DFT results

Formula & Functional & Result \\
\hline
Mg$_{0.375}$Hg$_{0.625}$Se/Mg$_{0.125}$Zn$_{0.875}$Te heterojunction (substrate: GaSb(001)) & HSE06+SOC & CBO (Mg0.125Zn0.875Te − Mg0.375Hg0.625Se) 1.606 eV; VBO (Mg0.375Hg0.625Se − Mg0.125Zn0.875Te) -0.510 eV; calculated band gap E$_g$ of Mg0.375Hg0.625Se 0.922 eV; calculated band gap E$_g$ of Mg0.125Zn0.875Te 2.019 eV \\
Fm$\bar{3}$m Th (100) grown on P2$_1$/c Ba$_2$Bi$_2$O$_5$ (011) & r2SCAN+rVV10 & minimum interfacial distance 2.05 Å; interface dipole Δ 1.39 eV \\